First-principles data

With r²SCAN, we obtain for LaRhNH [Pmmm] a ΔEf of -0.8 eV/atom.